WC run on tetragonal Rh-Cd compound RhCd2 in P4/mmm, -0.8% (001) biaxial strain finished: lowest zone-centre optic mode frequency (negative when imaginary) = 86.78 cm^-1
LDA run on SnMoSe4 in P21/m finished: volume per atom = 22.1 Å³ per atom
MACE-MPA-0 (machine-learned potential) run on ZnGeSi2N4 in I-4, -2% uniaxial strain along [001] finished: E(ε) − E(0) = 1.275 meV atom⁻¹, uniaxial normal stress (compression negative) = -1.743 GPa
CHGNet 0.3.0 (machine-learned potential) run on tetragonal RbCuMnS2 (rubidium copper manganese sulfide) in I-4m2, (001) plane strained biaxially by -4.5%, remaining dimensions unchanged finished: E(ε) − E(0) = 13.35 meV atom⁻¹, average in-plane normal stress (+ tensile, − compressive) = -2.382 GPa
PET-OMat-S (machine-learned potential) run on orthorhombic NbW2MoSi8 (niobium tungsten molybdenum silicide) in Cmmm, (100) plane strained biaxially by +3%, remaining dimensions unchanged finished: E(ε) − E(0) = 38.86 meV atom⁻¹, average in-plane normal stress (+ tensile, − compressive) = 13.74 GPa
GLLB-SC run on tetragonal ordered W0.75Mo0.25O3 in I4mm, -0.5% (001) biaxial strain finished: calculated minimum direct energy gap = 1.838 eV
SevenNet-0 (machine-learned potential) run on rhombohedral Al-Ag compound AlAg in R-3m, in the AlCu lattice (remark: without LO-TO splitting) finished: highest phonon wavenumber at q = 0 (without LO–TO splitting) = 437 cm^-1
PBE run on trigonal Na2PtC2 (sodium platinum carbide) in P-3m1 finished: bulk modulus B = 51 GPa
PBEsol run on Mg4SnSiO8 in P3m1 finished: average electron effective mass = 0.41 m0
PBE run on rhombohedral Nb-Ru-Al compound Nb3Ru8Al in R3m finished: electronic density of states near the Fermi level (within about 0.4 eV) = 1.108 states/eV per atom
rev-vdW-DF2 run on hexagonal WZrS4 (tungsten zirconium sulfide) in P-6m2 finished: volume per atom = 19.9 Å³ per atom
PBEsol run on cubic TiN (titanium nitride) in Fm-3m, in the InN lattice finished: bulk modulus B = 55 GPa [expt.: unstrained TiN (rock-salt, Fm-3m): bulk modulus = 318 GPa]
r2SCAN run on ordered W0.5Mo0.5S2, two-dimensional crystal, -1% in-plane uniaxial strain perpendicular to the shortest lattice vector finished: E(ε) − E(0) = 1.346 meV atom⁻¹, uniaxial stress (tension positive) = -1.414 N/m
BLYP run on orthorhombic P2Se5 in Fdd2 finished: calculated band gap Eg = 0.48 eV
PBE run on rhombohedral CuNbO3 (copper niobium oxide) in R-3c, +1% (0001) biaxial strain (remark: doubtful) finished: average in-plane normal stress (+ tensile, − compressive) = 2.939 GPa
PBEsol run on monoclinic Ir-Co-Ni compound Ir2Co5Ni in C2/m, uniaxially strained by +0.8% along [100] finished: unit cell dimension a = 8.772 Å, b = 5.111 Å, unit cell dimension c = 4.353 Å, density = 13.29 g/cm³, mean NN distance = 2.519 Å, d_min(Ir–first shell) = 2.523 Å